r2SCAN run on Pd3Te [I-4] finished: relative mass increase Δm/m0 for the first S uptake step = 10.8 %